| crystal | method | pseudomorphic strain of the layer relative to its own hexagonal close-packed (0001) plane (positive when stretched) [%] |
|---|---|---|
| pseudomorphic Co/Ir(111) | r²SCAN+rVV10 | 10.0 |